First-principles data

orthorhombic BeZnSeTe [Pmm2], +2.4% biaxial strain parallel to (100); PBE+D3(BJ); volume 23.2 Å3/atom
trigonal Ba$_{2}$CrMnO$_{6}$ [P$\bar{3}$m1], +1% biaxial strain parallel to (0001); DFT (PBE); lattice strain Δd/d$_{0}$ of the (0001) planes -0.229 %
Cd2STe [P3m1], +1% biaxial strain in the (0001) plane; Stillinger-Weber (force field); frequency of the lowest Γ-point optical mode (negative values denote imaginary frequencies) 71.90 1/cm
SnSiCS, 2D sheet; rev-vdW-DF2; mean in-plane stiffness (2D Young's modulus) 64.40 N/m
BaZnAsF [P4/nmm]; vdW-DF-cx; volume 21.0 Å3/atom
hexagonal-diamond germanium, lonsdaleite-type starting structure; RPBE (remark: doubtful); G$_{H}$ 43.31 GPa; aggregate Young's modulus Y (VRH) 102.9 GPa; elastic constant C$_{11}$ 120.2 GPa; elastic constant C$_{12}$ 25.76 GPa; elastic constant C$_{13}$ 17.41 GPa; elastic constant C$_{33}$ 132.4 GPa [observed: Ge (Fd-3m): shear modulus = 54.5 GPa (isotropic aggregate from single-crystal data), Young's modulus = 128 GPa]
orthorhombic KLaHf$_{2}$O$_{6}$ [Pmm2]; SevenNet-0 (machine-learned potential); enthalpy of formation -3.33 eV/atom
monoclinic InAl$_{3}$AsBi$_{3}$ [Cm], +1.2% biaxial strain parallel to (001); DFT (PBEsol); total energy per atom referenced to zero strain 1.941 meV per atom; mean in-plane normal stress in the tension-positive convention 0.816 GPa